DFT results

Q: What does r2SCAN+rVV10 on rev-vdW-DF2 geometries give for an ordered monolayer of the thiol C11H24OS (R-SH → RS* + ½ H2, R = 11-hydroxyundecyl) on bare (111)-oriented aluminum surface (coverage 4.15 molecules nm⁻², 2 per surface cell) (remark: not checked against measurements)?
A: The substrate work function before coating is 4.15 eV.